DFT results

At the r2SCAN level, a (001) slab of WMoNiB<sub>2</sub> [Imm2, #44] (terminated by Mo over W and, on the other side, terminated by NiB<sub>2</sub> over W) shows a mean surface energy γ of 3.66 J m-2 and a half the trace of the mean surface stress tensor (tensile positive) of 3.4 N/m.

According to r2SCAN on a learned potential's paths, migration of the Mo vacancy in A15 Mo<sub>3</sub>Ge (path: the easiest that leads in all three directions) has an activation energy for migration in all three dimensions of 3.22 eV.